Calculated properties

Formula & Theory & Remark & Result \\
\hline
sample 2 of the Si₀.₅Ge₀.₅/amorphous Ti₀.₆₂(Si,Ge)0.38 junction with Si replaced by Sb at site 3 of plane 2 (neighbour shell of 1 Ti, 2 Ge and 2 Si) & DFT-r2SCAN & - & ΔV (doped − undoped) 6.12 Å^3; residual energy after dopant removal -0.023 eV; unrecovered volume change after removing the dopant (magnitude) 3.6 Å^3 \\
O/Sc(0001) adsorption system & r²SCAN (our DFT code, four layers) & - & oxygen adsorption energy (θ = 1/4 ML) -6.84 eV; work function at 1/4 ML relative to the clean surface -0.04 eV; wavenumber of the perpendicular mode of adsorbed O at 1/4 ML 285 1/cm \\
Cu Σ3(111) with H_i at each of GB sites 2 and 3 & r²SCAN (CP2K, on a learned potential's structure) & - & area-specific resistance (ASR) 5.926 fΩ m² \\
Ru (10-12) grain boundary with O at interstitial site 2 and substitutional S at the tight site & PET-MAD (a learned potential) & - & segregation energy per point defect -1.21 eV; grain boundary excess volume 1.26 Å \\
substitutional Ga on Si site 1 (3 Ge and 1 Si neighbors) in layer 2 of the a-Ti₀.₅₀(Si,Ge)0.50/Si₀.₅Ge₀.₅ interface (sample 4) & HSE06 + SOC & - & segregation energy E_seg from the bulk -0.736 eV; electron SBH shift 0.198 eV \\
As for Si in plane 4 (site 1, with 4 Si as neighbours) at a contact of amorphous Ti0.50Si0.50 on Si, sample 3 & PET-MAD (a learned potential, unrelaxed) & - & segregation energy E_seg from the bulk 0.214 eV \\
O/Pt(1 ML)/Ru(0001) (10 L O₂ dosed at 450 K) & the mean of r²SCAN and BEEF-vdW & - & differential O adsorption energy at the final coverage -0.368 eV; average O adsorption energy -0.309 eV \\
In for Si in plane 3 (site 1, with 2 Ge and 2 Si as neighbours) at a contact of amorphous Ti0.62(Si,Ge)0.38 on Si0.5Ge0.5, sample 1 & HSE06 (VASP, unrelaxed) & - & segregation energy E_seg from the bulk -0.357 eV; electron SBH shift 0.523 eV \\
a Σ5(210) grain boundary in Mo with B in hole 1 & PET-MAD (a learned potential) & - & segregation energy per point defect -3.21 eV; grain-boundary energy γGB -0.37 J m-2; grain boundary excess volume 0.408 Å \\
O/Re(1 ML)/Rh/Re(0001) system & PET-MAD (a learned potential) & - & oxygen adsorption energy (θ = 1/4 ML) -4.55 eV; adsorption energy E_ads of the O added between 1/4 and 1/2 ML -4.49 eV; O adsorption energy (θ = 1/2 → 1 ML) -3.89 eV; wavenumber of the perpendicular mode of adsorbed O at 1/4 ML 523 1/cm \\
a Σ3(111) grain boundary in Mo with O in hole 3, in a 2-fold cell & r²SCAN (our DFT code, on a learned potential's structure) & - & area-specific resistance (ASR) 0.9653 fΩ m² \\
antimony dopant replacing silicon at site 1 of atomic plane 2 (coordinated by 4 Si) at the interface between silicon and amorphous Ti₀.₆₂Si₀.₃₈, sample 2 & r²SCAN (VASP, relaxed) & - & segregation energy E_seg from the bulk -0.901 eV; electron SBH shift -0.0785 eV; ΔV (doped − undoped) 9.99 Å^3 \\
oxygen on -0.5%-strained Al_ML/Cu/Pt(111) & PET-MAD (a learned potential) & - & oxygen adsorption energy (θ = 1/4 ML) -5.23 eV; adsorption energy E_ads of the O added between 1/4 and 1/2 ML -5.60 eV; O adsorption energy (θ = 1/2 → 1 ML) -6.32 eV; wavenumber of the perpendicular mode of adsorbed O at 1/4 ML 447 1/cm \\
Σ5 (310) boundary in molybdenum & LDA (SIESTA, on a learned potential's structure, single-ζ) & - & area-specific resistance (ASR) 0.6094 fΩ m² \\
Se hopping along Si⁴⁺-O-Si⁴⁺ in amorphous SiO2, model B (across 16: Si-O-Si 130°) at -2.1% strain & DFT-HSE06 & - & E_form vs. the atom in crystalline Si 0.594 eV; reaction energy of the hop 0.0206 eV; migration barrier 0.997 eV \\
oxygen on a monolayer of Ni on Cu on Co(0001) at +3.6% strain & r²SCAN (our DFT code) & may be unconverged & work function at 1/4 ML relative to the clean surface 0.71 eV \\
Ru (10-12) GB decorated with S on the contracted substitutional site & LDA (SIESTA, unrelaxed, basis: double-ζ polarised) & - & area-specific resistance (ASR) 0.6704 fΩ m² \\
O2 on Tc(0001) at -4.5% strain, with oxygen at 1/2 ML & PET-MAD (a learned potential) & - & activation barrier for dissociation of O₂ 0.00 eV; dissociative adsorption energy of O₂ -7.92 eV \\
Cu Σ3(112) with O_i at each of GB sites 1 and 3 & PET-MAD (a learned potential) & - & segregation energy per point defect -0.861 eV; grain-boundary energy γGB -1.11 J m-2; grain boundary excess volume 0.950 Å \\
Si hopping along N(for Si³⁺)-O-Si⁴⁺ at a Si(110)/SiO2 interface, model A (across 1: Si-O-Si 125°) at -0.1% strain & DFT-HSE06 & - & reaction energy of the hop 4.14 eV; migration barrier 4.14 eV \\
O hopping along Si²⁺-NH(for O)-Si³⁺ at a Si(001)/SiO2 interface, model A (across 26: Si-O-Si 157°) at +2.5% strain & PET-MAD (a learned potential) & - & E_form vs. the atom in crystalline Si 3.53 eV; migration barrier 0.16 eV \\
Σ5(210) grain boundary in Ir with P at interstitial site 1 and S at interstitial site 2 & PET-MAD (a learned potential) & - & segregation energy per point defect -1.59 eV; grain boundary excess volume 2.11 Å \\
substitutional As on Si site 1 (2 Ge and 2 Si neighbors) in layer 1 of the a-Ti₀.₅₀(Si,Ge)0.50/Si₀.₅Ge₀.₅ interface (sample 12) & a tunnelling model on HSE06 + SOC & - & log₁₀ of contact resistivity ρc in Ω-cm² -8.97 \\
O/Ru(0001) at +2% strain after exposure to 3 L of O₂ at 350 K & the mean of r²SCAN and BEEF-vdW & - & differential O adsorption energy at the final coverage -2.31 eV; average O adsorption energy -2.90 eV \\
oxygen on a monolayer of Al on Pt(111) & HSE06 (our DFT code, free layers: 2, k points: 12, layers: 4) & - & oxygen adsorption energy (θ = 1/4 ML) -4.67 eV; adsorption energy E_ads of the O added between 1/4 and 1/2 ML -5.00 eV; O adsorption energy (θ = 1/2 → 1 ML) -5.48 eV; work function at 1/4 ML relative to the clean surface 0.14 eV \\
C-doped a-Ti₀.₅₀Si₀.₅₀/Si contact sample 17 (dopant on Si site 3, layer 1, coordination: 4 Ti + 3 Si) & PET-MAD (a learned potential, unrelaxed) & - & segregation energy E_seg from the bulk -0.081 eV \\
O/Ni(111) adsorption system & r²SCAN (our DFT code) & - & oxygen adsorption energy (θ = 1/4 ML) -2.42 eV; adsorption energy E_ads of the O added between 1/4 and 1/2 ML -1.70 eV \\
Σ3(111) GB in Cu with S segregated to the large-volume substitutional site and the small-volume site left vacant in a 7-fold supercell & PET-MAD (a learned potential) & - & segregation energy per point defect -0.23 eV; grain-boundary energy γGB 0.322 J m-2; grain boundary excess volume 0.570 Å \\
atom of beryllium moving across linkage 15 (Si²⁺-O-Si⁴⁺, bond angle of 142 degrees) in model A of the interface between Si(001) and SiO₂ & PET-MAD (a learned potential) & - & E_form vs. the atom in crystalline Si 0.308 eV; migration barrier 1.87 eV \\
O-covered V–Fe–V(110) surface under a strain of -4.8% & PET-MAD (a learned potential) & - & oxygen adsorption energy (θ = 1/4 ML) -5.88 eV; adsorption energy E_ads of the O added between 1/4 and 1/2 ML -5.21 eV; O adsorption energy (θ = 1/2 → 1 ML) -4.20 eV; wavenumber of the perpendicular mode of adsorbed O at 1/4 ML 568 1/cm \\
O/Cu(111) adsorption system & r²SCAN (our DFT code) & - & oxygen adsorption energy (θ = 1/4 ML) -1.78 eV; wavenumber of the perpendicular mode of adsorbed O at 1/4 ML 476 1/cm \\
H-doped W Σ5(310) grain boundary (interstitial site 1, 2× cell) & DFT-r2SCAN & - & segregation energy per point defect -1.07 eV; grain boundary excess volume 0.347 Å; area-specific resistance (ASR) 1.093 fΩ m² \\